Calculated properties

c-Si, Ge–Cu complex (Ge_Si–Cu_i), spin state with total moment 0 μB for defect charge +1 and 1 μB for defect charge 0 / r2SCAN + one-dimensional multiphonon theory with HSE06 coupling (remark: depends on the cell's size; other routes probably dominate; such values missed their lab check badly, and real capture can be far faster) / electron capture cross section by direct multiphonon emission at 300 K for the defect in charge state +1: 3.2e-15 cm²
wurtzite GaN, S–vacancy complex (S_N–V_N), spin state with total moment 0 μB for defect charge +2 and 1 μB for defect charge +1 / HSE06 + one-dimensional multiphonon theory (remark: the pair isn't bound at some charges; from an extrapolated curve; such values missed their lab check badly, and real capture can be far faster) / electron capture cross section by direct multiphonon emission at 300 K for the defect in charge state +2: 6.6e-14 cm² / electron capture cross section by direct multiphonon emission at 150 K for the defect in charge state +2: 1.4e-13 cm² / electron capture cross section by direct multiphonon emission at 450 K for the defect in charge state +2: 4.1e-14 cm² / Cn (300 K, direct multiphonon capture, defect charge q = +2 before capture): 1.7e-06 cm³/s / Ea of the electron capture cross section around 300 K, defect initially in charge state +2: -0.03 eV